Formula & Space group & Case & Functional & Result \\
\hline
Ca$_2$ZrTiO$_6$ & P4/mmm & - & PBE0 & calculated minimum direct band gap 4.859 eV \\
HfCo$_6$Ge$_6$ & P6/mmm & under uniaxial strain of -0.8% in the [1$\bar{1}$00] direction & PBEsol & DOS within ~0.4 eV of E$_F$ 0.744 states/eV per atom \\